First-principles data

Within r2SCAN, monoclinic lanthanum niobate is found to have a mean distance between the lanthanum site and the 8 closest atoms of 2.508 Å.